First-principles data

HSE06 hybrid DFT run on Au2CdGeS2Se2 (C2) finished: calculated direct band gap = 2.050 eV